Within r2SCAN+rVV10, Mg4TeSe2S (P-4m2, #115) is found to have an electron effective mass of 0.25 m_0.